First-principles data

BaSrZr2O6 (space group I-42m), Ta substituting for Zr, 1 in 8 by r2SCAN+D3(BJ)-ATM → calculated widest gap near the Fermi level 3.927 eV, calculated gap between filled and empty levels 0.000 eV
Fe4N (space group Pm-3m), O substituting for N, 12.5% O by PBEsol → lattice constant a 3.728 Å, mean distance from the doped site to its 6 nearest neighbours 1.889 Å, change in volume per atom 2.308 %